DFT results

compound & space group & case & theory & result \\
\hline
BaMg2PtAg & I4mm & (101) surface, ending in Mg over Ag & r2SCAN & E$_{vac}$ − E$_F$ 3.53 eV \\
SrZn2As2 & P-3m1 & (10-12) surface, ending in half a plane of Sr over Zn & r2SCAN & Δz of surface Sr (positive away from the slab center) -0.11 angstrom \\